{"compound": "SiAlON glass (33.4 at.% Si, 4.6 at.% Al, 39.1 at.% O and 23 at.% N)", "method": "r2SCAN+rVV10", "remark": "a learned potential made the glass", "optical relative permittivity ε_opt": 2.91, "static dielectric constant (electronic + ionic)": 6.00}
{"compound": "Se-Sb-As-Te glass (31 at.% Sb, 26 at.% As and 11 at.% Te, balance Se)", "method": "r2SCAN+rVV10", "remark": "a learned potential made the glass", "optical relative permittivity ε_opt": 14.5, "static dielectric constant (electronic + ionic)": 28.9}
{"compound": "amorphous Hf83Al17 oxide", "method": "r2SCAN+rVV10", "remark": "a learned potential made the glass", "optical relative permittivity ε_opt": 4.20, "static dielectric constant (electronic + ionic)": 18.9}
{"compound": "titanium tantalum lead oxide glass (Ta/(Ti+Ta+Pb) = 0.28, Pb/(Ti+Ta+Pb) = 0.05)", "method": "r2SCAN+rVV10", "remark": "a learned potential made the glass", "optical relative permittivity ε_opt": 5.22, "static dielectric constant (electronic + ionic)": 31.0}
{"compound": "tantalum aluminum hafnium oxide glass (Al/(Ta+Al+Hf) = 0.27, Hf/(Ta+Al+Hf) = 0.08)", "method": "r2SCAN+rVV10", "remark": "a learned potential made the glass", "optical relative permittivity ε_opt": 3.87, "static dielectric constant (electronic + ionic)": 15.7}
{"compound": "Te-Ge-Sb glass (34 at.% Ge and 12 at.% Sb, balance Te)", "method": "r2SCAN+rVV10", "remark": "a learned potential made the glass", "optical relative permittivity ε_opt": 19.9, "static dielectric constant (electronic + ionic)": 41.1}
{"compound": "IGTO glass (In:Sn:Ga = 39:39:22)", "method": "r2SCAN+rVV10", "remark": "a learned potential made the glass", "optical relative permittivity ε_opt": 4.24, "static dielectric constant (electronic + ionic)": 15.8}
{"compound": "hafnium niobium oxide glass (Nb/(Hf+Nb) = 0.34)", "method": "r2SCAN+rVV10", "remark": "a learned potential made the glass", "optical relative permittivity ε_opt": 4.37, "static dielectric constant (electronic + ionic)": 19.8}
{"compound": "silicon magnesium aluminum oxide glass (Mg/(Si+Mg+Al) = 0.27, Al/(Si+Mg+Al) = 0.23)", "method": "r2SCAN+rVV10", "remark": "a learned potential made the glass", "optical relative permittivity ε_opt": 2.47, "static dielectric constant (electronic + ionic)": 6.66}
{"compound": "titanium zinc tantalum oxide glass (Ti0.76Zn0.17Ta0.07O1.865)", "method": "r2SCAN+rVV10", "remark": "a learned potential made the glass", "optical relative permittivity ε_opt": 5.39, "static dielectric constant (electronic + ionic)": 30.9}
{"compound": "SiZrON glass (38 at.% Si, 2.9 at.% Zr, 14.2 at.% O and 45 at.% N)", "method": "r2SCAN+rVV10", "remark": "a learned potential made the glass", "optical relative permittivity ε_opt": 3.92, "static dielectric constant (electronic + ionic)": 8.98}
{"compound": "Se-Ge-S-Te glass (21 at.% Ge, 20 at.% S and 12 at.% Te, balance Se)", "method": "r2SCAN+rVV10", "remark": "a learned potential made the glass", "optical relative permittivity ε_opt": 6.75, "static dielectric constant (electronic + ionic)": 9.37}